Simulation summary

| Formula | Method | Remark | Result |
|---|---|---|---|
| Sb38Se62 glass | r2SCAN+rVV10 | a learned potential made the glass; this method failed its lab check; its conductivities tend to be low | harmonic (Allen-Feldman) thermal conductivity at 600 K 0.183 W/(m·K) |
| Sb23Te77 glass | r2SCAN+rVV10 | a learned potential made the glass; this method failed its lab check; its conductivities tend to be low | harmonic (Allen-Feldman) thermal conductivity at 100 K 0.151 W/(m·K); harmonic (Allen-Feldman) thermal conductivity at 150 K 0.157 W/(m·K); harmonic (Allen-Feldman) thermal conductivity at 200 K 0.159 W/(m·K); harmonic (Allen-Feldman) thermal conductivity at 250 K 0.160 W/(m·K); harmonic (Allen-Feldman) thermal conductivity at 400 K 0.161 W/(m·K); harmonic (Allen-Feldman) thermal conductivity at 500 K 0.162 W/(m·K) |
| 67.5SnO2–19.9Al2O3–12.6Ga2O3 glass (mol%) | r2SCAN+rVV10 | a learned potential made the glass; this method failed its lab check; its conductivities tend to be low | harmonic (Allen-Feldman) thermal conductivity at 100 K 0.429 W/(m·K); harmonic (Allen-Feldman) thermal conductivity at 150 K 0.599 W/(m·K); harmonic (Allen-Feldman) thermal conductivity at 200 K 0.723 W/(m·K); harmonic (Allen-Feldman) thermal conductivity at 250 K 0.813 W/(m·K); harmonic (Allen-Feldman) thermal conductivity at 400 K 0.958 W/(m·K); harmonic (Allen-Feldman) thermal conductivity at 500 K 1.00 W/(m·K) |
| Sb24S50Te26 glass | r2SCAN+rVV10 | a learned potential made the glass; this method failed its lab check; its conductivities tend to be low | harmonic (Allen-Feldman) thermal conductivity at 100 K 0.148 W/(m·K); harmonic (Allen-Feldman) thermal conductivity at 150 K 0.161 W/(m·K); harmonic (Allen-Feldman) thermal conductivity at 200 K 0.167 W/(m·K); harmonic (Allen-Feldman) thermal conductivity at 250 K 0.170 W/(m·K); harmonic (Allen-Feldman) thermal conductivity at 400 K 0.174 W/(m·K); harmonic (Allen-Feldman) thermal conductivity at 500 K 0.175 W/(m·K) |
| amorphous ZnGa2O4 | r2SCAN+rVV10 | a learned potential made the glass; this method failed its lab check; its conductivities tend to be low | harmonic (Allen-Feldman) thermal conductivity at 100 K 0.480 W/(m·K); harmonic (Allen-Feldman) thermal conductivity at 150 K 0.625 W/(m·K); harmonic (Allen-Feldman) thermal conductivity at 200 K 0.719 W/(m·K); harmonic (Allen-Feldman) thermal conductivity at 250 K 0.783 W/(m·K); harmonic (Allen-Feldman) thermal conductivity at 400 K 0.883 W/(m·K); harmonic (Allen-Feldman) thermal conductivity at 500 K 0.913 W/(m·K) |
| Ge21S79 glass | r2SCAN+rVV10 | a learned potential made the glass; this method failed its lab check; its conductivities tend to be low | harmonic (Allen-Feldman) thermal conductivity at 100 K 0.134 W/(m·K); harmonic (Allen-Feldman) thermal conductivity at 150 K 0.147 W/(m·K); harmonic (Allen-Feldman) thermal conductivity at 200 K 0.155 W/(m·K); harmonic (Allen-Feldman) thermal conductivity at 250 K 0.159 W/(m·K); harmonic (Allen-Feldman) thermal conductivity at 400 K 0.165 W/(m·K); harmonic (Allen-Feldman) thermal conductivity at 500 K 0.166 W/(m·K) |
| Ge22In14S58Se6 glass | r2SCAN+rVV10 | a learned potential made the glass; this method failed its lab check; its conductivities tend to be low | harmonic (Allen-Feldman) thermal conductivity at 100 K 0.171 W/(m·K); harmonic (Allen-Feldman) thermal conductivity at 150 K 0.192 W/(m·K); harmonic (Allen-Feldman) thermal conductivity at 200 K 0.203 W/(m·K); harmonic (Allen-Feldman) thermal conductivity at 250 K 0.209 W/(m·K); harmonic (Allen-Feldman) thermal conductivity at 400 K 0.217 W/(m·K); harmonic (Allen-Feldman) thermal conductivity at 500 K 0.219 W/(m·K) |
| 57SnO2-43ZnO glass (mol%) | r2SCAN+rVV10 | a learned potential made the glass; this method failed its lab check; its conductivities tend to be low | harmonic (Allen-Feldman) thermal conductivity at 600 K 0.943 W/(m·K) |
| As31Si11Se31S27 glass | r2SCAN+rVV10 | a learned potential made the glass; this method failed its lab check; its conductivities tend to be low | harmonic (Allen-Feldman) thermal conductivity at 600 K 0.147 W/(m·K) |
| amorphous Si60H21N19 at 2.312 g/cm³ | r2SCAN+rVV10 | a learned potential made the glass; this method failed its lab check; its conductivities tend to be low | harmonic (Allen-Feldman) thermal conductivity at 600 K 0.738 W/(m·K) |
| Ga10Ge30Se60 glass | r2SCAN+rVV10 | a learned potential made the glass; this method failed its lab check; its conductivities tend to be low | harmonic (Allen-Feldman) thermal conductivity at 100 K 0.164 W/(m·K); harmonic (Allen-Feldman) thermal conductivity at 150 K 0.177 W/(m·K); harmonic (Allen-Feldman) thermal conductivity at 200 K 0.183 W/(m·K); harmonic (Allen-Feldman) thermal conductivity at 250 K 0.186 W/(m·K); harmonic (Allen-Feldman) thermal conductivity at 400 K 0.189 W/(m·K); harmonic (Allen-Feldman) thermal conductivity at 500 K 0.190 W/(m·K) |
| Ge34Si31Se35 glass | r2SCAN+rVV10 | a learned potential made the glass; this method failed its lab check; its conductivities tend to be low | harmonic (Allen-Feldman) thermal conductivity at 600 K 0.247 W/(m·K) |
| amorphous Hf54Zr33Al13 oxide | r2SCAN+rVV10 | a learned potential made the glass; this method failed its lab check; its conductivities tend to be low | harmonic (Allen-Feldman) thermal conductivity at 100 K 0.409 W/(m·K); harmonic (Allen-Feldman) thermal conductivity at 150 K 0.586 W/(m·K); harmonic (Allen-Feldman) thermal conductivity at 200 K 0.722 W/(m·K); harmonic (Allen-Feldman) thermal conductivity at 250 K 0.821 W/(m·K); harmonic (Allen-Feldman) thermal conductivity at 400 K 0.983 W/(m·K); harmonic (Allen-Feldman) thermal conductivity at 500 K 1.03 W/(m·K) |
| 38.7In2O3-22.6Ga2O3-38.7ZnO glass (mol%) | r2SCAN+rVV10 | a learned potential made the glass; this method failed its lab check; its conductivities tend to be low | harmonic (Allen-Feldman) thermal conductivity at 100 K 0.451 W/(m·K); harmonic (Allen-Feldman) thermal conductivity at 150 K 0.586 W/(m·K); harmonic (Allen-Feldman) thermal conductivity at 200 K 0.678 W/(m·K); harmonic (Allen-Feldman) thermal conductivity at 250 K 0.741 W/(m·K); harmonic (Allen-Feldman) thermal conductivity at 400 K 0.836 W/(m·K); harmonic (Allen-Feldman) thermal conductivity at 500 K 0.864 W/(m·K) |
| Sb22Ge20Se31Te27 glass | r2SCAN+rVV10 | a learned potential made the glass; this method failed its lab check; its conductivities tend to be low | harmonic (Allen-Feldman) thermal conductivity at 600 K 0.154 W/(m·K) |
| 43.9Al2O3–44.6ZrO2–11.5HfO2 glass (mol%) | r2SCAN+rVV10 | a learned potential made the glass; this method failed its lab check; its conductivities tend to be low | harmonic (Allen-Feldman) thermal conductivity at 600 K 1.35 W/(m·K) |
| As30S70 glass | r2SCAN+rVV10 | a learned potential made the glass; this method failed its lab check; its conductivities tend to be low | harmonic (Allen-Feldman) thermal conductivity at 600 K 0.182 W/(m·K) |
| Si0.57Zr0.22Mg0.21O1.659N0.087 glass | r2SCAN+rVV10 | a learned potential made the glass; this method failed its lab check; its conductivities tend to be low | harmonic (Allen-Feldman) thermal conductivity at 600 K 1.05 W/(m·K) |
| As50Sb14Se36 glass | r2SCAN+rVV10 | a learned potential made the glass; this method failed its lab check; its conductivities tend to be low | harmonic (Allen-Feldman) thermal conductivity at 600 K 0.147 W/(m·K) |
| 56.2Ta2O5–43.8WO3 glass (mol%) | r2SCAN+rVV10 | a learned potential made the glass; this method failed its lab check; its conductivities tend to be low | harmonic (Allen-Feldman) thermal conductivity at 600 K 0.674 W/(m·K) |
| 45.4La2O3–46.2SiO2–8.5Al2O3 glass (mol%) | r2SCAN+rVV10 | a learned potential made the glass; this method failed its lab check; its conductivities tend to be low | harmonic (Allen-Feldman) thermal conductivity at 100 K 0.366 W/(m·K); harmonic (Allen-Feldman) thermal conductivity at 150 K 0.479 W/(m·K); harmonic (Allen-Feldman) thermal conductivity at 200 K 0.555 W/(m·K); harmonic (Allen-Feldman) thermal conductivity at 250 K 0.606 W/(m·K); harmonic (Allen-Feldman) thermal conductivity at 400 K 0.687 W/(m·K); harmonic (Allen-Feldman) thermal conductivity at 500 K 0.713 W/(m·K) |
| amorphous Si26Ag16S58 | r2SCAN+rVV10 | a learned potential made the glass; this method failed its lab check; its conductivities tend to be low | harmonic (Allen-Feldman) thermal conductivity at 600 K 0.300 W/(m·K) |
| amorphous Ga34In33Zn33 oxide | r2SCAN+rVV10 | a learned potential made the glass; this method failed its lab check; its conductivities tend to be low | harmonic (Allen-Feldman) thermal conductivity at 600 K 0.873 W/(m·K) |
| 54.9TiO2–14.3Ta2O5–8HfO2–22.9TeO2 glass (mol%) | r2SCAN+rVV10 | a learned potential made the glass; this method failed its lab check; its conductivities tend to be low | harmonic (Allen-Feldman) thermal conductivity at 100 K 0.360 W/(m·K); harmonic (Allen-Feldman) thermal conductivity at 150 K 0.497 W/(m·K); harmonic (Allen-Feldman) thermal conductivity at 200 K 0.597 W/(m·K); harmonic (Allen-Feldman) thermal conductivity at 250 K 0.671 W/(m·K); harmonic (Allen-Feldman) thermal conductivity at 400 K 0.797 W/(m·K); harmonic (Allen-Feldman) thermal conductivity at 500 K 0.838 W/(m·K) |